Within HSE06 hybrid DFT, Al1 Ba2 O6 Ru1 (Fm3̄m, no. 225) (+1.5% shear strain between [110] and [001]) (remark: not the ground state) is found to have an average distance from each atom to its closest neighbor of 2.126 Å, a shortest Ba–X distance (X in the first shell) of 2.766 Å and a longest Ba bond length in the first coordination shell of 2.796 Å.

Within r2SCAN+rVV10, SnC2N2Se2 (P-1) (on the lattice of SnC2N2S2) is found to have an average distance from each atom to its closest neighbor of 1.490 Å and a d_avg (Se site to first-shell neighbours) of 1.773 Å.

Within r2SCAN meta-GGA, tetragonal zirconia (+2% uniaxial strain along [001], other dimensions held) is found to have an average distance from each atom to its closest neighbor of 2.068 Å, a shortest O–X distance (X in the first shell) of 2.068 Å and a longest O bond length in the first coordination shell of 2.068 Å.

Li1 N1 Se1 Sr2 (P4/mmm, no. 123) (on the lattice of LiSr2NTe) was studied in r2SCAN meta-GGA, where its average distance from each atom to its closest neighbor equals 2.592 Å and its average of the 12 shortest interatomic distances from the Se site equals 3.511 Å.

Within r2SCAN meta-GGA, TiC (P6/mmm) (on the lattice of TiO) is found to have an average distance from each atom to its closest neighbor of 2.107 Å and an average of the 5 shortest interatomic distances from the C site of 2.122 Å.

La3ZnIn2 (P4/mmm) (+2.25% biaxial strain in the (001) plane, other dimensions held) was studied in r2SCAN meta-GGA, where its average distance from each atom to its closest neighbor equals 3.391 Å, its shortest Zn–X distance (X in the first shell) equals 3.305 Å and its longest Zn bond length in the first coordination shell equals 3.305 Å.

Within r2SCAN meta-GGA, Ge1 Ni6 Si2 (P6̄, no. 174) (on the lattice of Pd6GeSi2) is found to have an average distance from each atom to its closest neighbor of 2.417 Å and a d_avg (Ni site to first-shell neighbours) of 2.683 Å.

Within r2SCAN meta-GGA, Ba4 Se3 Te1 (Pmmm, no. 47) (on the lattice of Pb4Se3Te) is found to have an average distance from each atom to its closest neighbor of 3.101 Å and an average of the 6 shortest interatomic distances from the Ba site of 3.137 Å.

Au1 Hf1 Pd1 Pt1 (I4̄m2, no. 119) (on the lattice of HfPtPdCu) was studied in r2SCAN meta-GGA, where its average distance from each atom to its closest neighbor equals 2.776 Å and its average of the 12 shortest interatomic distances from the Au site equals 2.790 Å.

Bi4 Cd1 Ga4 Te1 (R3m, no. 160) (+3% biaxial strain in the (11-20) plane, other dimensions held) was studied in r2SCAN meta-GGA, where its average distance from each atom to its closest neighbor equals 2.793 Å, its shortest Cd–X distance (X in the first shell) equals 2.892 Å and its longest Cd bond length in the first coordination shell equals 2.946 Å.

Hf1 Mg6 O8 (Fm3̄m, no. 225) (on the lattice of Mg6GeO8) was studied in r2SCAN meta-GGA, where its average distance from each atom to its closest neighbor equals 2.067 Å and its average of the 6 shortest interatomic distances from the Hf site equals 2.034 Å.

Within r2SCAN meta-GGA, Al1 Ir2 Si1 Sr2 (P4mm, no. 99) (-4.5% biaxial strain in the (001) plane, other dimensions held) is found to have an average distance from each atom to its closest neighbor of 2.632 Å, a shortest Ir–X distance (X in the first shell) of 2.350 Å and a longest Ir bond length in the first coordination shell of 2.440 Å.

Within r2SCAN meta-GGA, Cr1 V3 (Fm3̄m, no. 225) (on the lattice of V3Mo) (remark: doubtful) is found to have an average distance from each atom to its closest neighbor of 2.620 Å and an average of the 8 shortest interatomic distances from the Cr site of 2.620 Å.

Within r2SCAN meta-GGA, Ca1 Cd1 O6 Sn2 (Imm2, no. 44) (on the lattice of CaMgSn2O6) is found to have an average distance from each atom to its closest neighbor of 2.062 Å and an average of the 5 shortest interatomic distances from the Cd site of 2.295 Å.

Within r2SCAN meta-GGA, Cd5 S4 Te1 (P3m1, no. 156) (on the lattice of Hg5S4Te) is found to have an average distance from each atom to its closest neighbor of 2.592 Å and an average of the 4 shortest interatomic distances from the Cd site of 2.628 Å.

Within HSE06 hybrid DFT, Ba3 O1 S4 Si1 (R3m, no. 160) (on the lattice of Ba3GeS4O) is found to have an average distance from each atom to its closest neighbor of 2.361 Å and a d_avg (Si site to first-shell neighbours) of 1.622 Å.